Calculated properties

According to r2SCAN+rVV10, CsICl3 [I4/mmm, #139] has a m_h* (ab plane) of 0.31 m_0. At the DFT-r2SCAN level, Zn4FeSe5 [R3m] shows a m_h* (ab plane) of 3.6 m_0. According to r2SCAN+rVV10, C6H12O12·2H2O [P-1] has a m* of holes at 13° from the c-axis of 1.2 m_0, an effective mass of holes at 2° to the a-axis of 2.1 m_0 and an effective hole mass at 7 degrees from the direction perpendicular to the a–c plane of 3.9 m_0. According to DFT-r2SCAN, BaN6 [P21/m, #11] has an a-axis hole mass m_h,a of 2.4 m_0 and a hole effective mass along the b axis of 7.0 m_0.